Simulation summary

Gd4Ni3Al16 in P4/mmm by PBE+U → a-axis lattice constant 6.084 Å, unit-cell parameter c 11.14 Å
MoP in P-6m2 by PW91 → average DOS within approximately ±0.2 eV of the Fermi level 0.413 states/eV per atom, Fermi-surface average of v_F 5.925 10⁵ m/s
Se in Pmma by r2SCAN+D4 → average DOS within approximately ±0.2 eV of the Fermi level 0.453 states/eV per atom
Cd5Ga3 in Pmmm, +3% biaxial strain in the (010) plane by vdW-DF-C09 → calculated band-gap energy 0.00 eV
TiMo2SiC4 in P3m1, 20% unlike-species pairs, P3m1 ordering by r2SCAN → calculated band-gap energy 0.00 eV
ScPb2SbS6 in Fm-3m by PBE → average DOS within approximately ±0.2 eV of the Fermi level 0.324 states/eV per atom
ordered SnTe1.5Se0.5 in R-3m by r2SCAN → mean atomic volume 32.4 A^3/atom
NaBiF4 in R-3m by PBE → hole conductivity effective mass (directional harmonic mean) 3.507 mₑ
PtCdS2 in P4/mmm by r2SCAN → ΔE_f -0.28 eV/atom
FeCo2Pd in P4/mmm by MS2 → average DOS within approximately ±0.2 eV of the Fermi level 0.633 states/eV per atom, Fermi-surface average of v_F 4.635 10⁵ m/s, electron spin polarization in an energy window around E_F -52.98 %, largest atomic spin magnetic moment 2.946 μB
Mg4SSe2Te in Cm by PET-OMAD-S (machine-learned potential) → mean atomic volume 26.8 A^3/atom
In2GeSiO7 in Cm by SevenNet-0 (machine-learned potential) → lowest Γ-point phonon frequency excluding acoustic modes (imaginary reported as negative) 93.94 cm-1
Hf2TiSnS8, nanosheet by HSE06 → calculated minimum direct band gap 1.507 eV
Fe2Co3Ni3 in Pmmm, +1.5% biaxial strain in the (001) plane by MEAM (force field) → mean atomic volume 11.4 A^3/atom
In2AlN2As in Pm, -0.8% (010) biaxial strain by MACE-MPA-0 (machine-learned potential) → ΔE vs. the undeformed cell 1.111 meV per atom, mean in-plane stress (negative in compression) -1.278 GPa
ZrGeSi2O8 in C2 by PBE (remark: doubtful: it includes the strain energy of another functional's geometry) → ΔE_f -2.59 eV/atom
Zr4Se5S3 in Cm by rev-vdW-DF2 → mean atomic volume 24.1 A^3/atom
Li2VCo3O8 in R3m by PET-OMat-S (machine-learned potential) → mean atomic volume 9.5 A^3/atom
CdCl2-type CoCl2, -2.25% (0001) biaxial strain by rev-vdW-DF2 → largest atomic spin magnetic moment 2.468 μB, ΔE vs. the undeformed cell 6.607 meV per atom, mean in-plane stress (negative in compression) -2.176 GPa; vs lab value: unstrained CoCl2 (rhombohedral, R-3m): ordered moment = 3.1 μB (for Co, neutron diffraction)
zinc-blende BP in F-43m, +2.4% biaxial strain in the (110) plane by PBE0 → calculated band-gap energy 2.46 eV; vs lab value: unstrained BP (adamantine, F-43m): band gap = 2.0 eV (300 K)
MnNiCl2I2 in Cm, +2.4% strain applied along the [001] axis by r2SCAN+rVV10 → magnetic moment 1.17 μB/atom
GeSi2N4 in Pm, -0.5% (100) biaxial strain by PET-OMat-S (machine-learned potential) → ΔE vs. the undeformed cell 0.734 meV per atom, mean in-plane stress (negative in compression) -2.069 GPa
MoVP2I2 in P-6m2 by rev-vdW-DF2 → magnetic moment 0.35 μB/atom
BaGeMoO6 in P312 by PBE → lowest Γ-point phonon frequency excluding acoustic modes (imaginary reported as negative) -54.85 cm-1
P, nanosheet, both in-plane lattice constants changed by -0.8% by vdW-DF-C09 (remark: without LO-TO splitting) → highest optical phonon frequency at Γ 471 cm-1
TiSiC2 in P3m1, keeping the ZrSiC2 lattice by PBEsol (remark: without LO-TO splitting) → highest optical phonon frequency at Γ 697 cm-1
GaAl2N3 in Cm by PBEsol → hole conductivity effective mass (directional harmonic mean) 0.582 mₑ
Co2HfSi2 in I4/mmm, -4.5% (001) biaxial strain by MACE-MPA-0 (machine-learned potential) → mean atomic volume 12.9 A^3/atom
ZrTi2MoN4 in R3m, under 1.5 GPa pressure by PBE → dilatation ΔV/V -0.534 %
ordered CoGe0.5Si0.5 in P21/m by PBE → ⟨d_NN⟩ (Co site, 10-fold coordination) 2.551 Å
Sr5Sb3O12 in P-1, +0.8% uniaxial strain along [010] by PBE → mean atomic volume 14.9 A^3/atom
beta-Si3N4 in P63/m, -0.5% (0001) biaxial strain by PET-OMat-S (machine-learned potential) → ΔE vs. the undeformed cell 0.883 meV per atom, mean in-plane stress (negative in compression) -2.681 GPa